Simulation summary

According to DFT-PBE, KLaTi2O6 (Pmm2, no. 25) has a formation enthalpy of -3.07 eV atom⁻¹.

At the DFT-PBE level, wurtzite LiCl (uniaxial strain ε = +1.6% along [0001]) shows a mean strain normal to the load axis of -0.467 %.